Computed values

surface-fluorinated monoclinic ZrO$_2$($\bar{1}$11) (F coverage: 18.0 atoms/nm²), ligand transfer F* + B(CH3)3 → CH3* + BF(CH3)2, which hands CH3 to a top Zr atom (originally bonded to 5 F and 3 O), 1.33 nm² cell by r²SCAN+rVV10 (remark: the starting site has a lower form; the surface is metastable, as it has a lower form) → new C–Zr bond length in the product 2.20 Å